Computed values

With GGA-PBE, we obtain for Li7Ag2N3 [R-3m] (+1.8% shear strain between [1-100] and [0001]) a strain energy per atom of 0.275 meV/atom and a shear stress of 0.410 GPa.
With PET-MAD-S 1.6 (machine-learned potential), we obtain for AuCu3Sn4 [Pmma] (-2% biaxial strain in the (001) plane) a strain energy per atom of 5.466 meV/atom and a ⟨σ$_{∥}$⟩ (tension positive) of -2.238 GPa.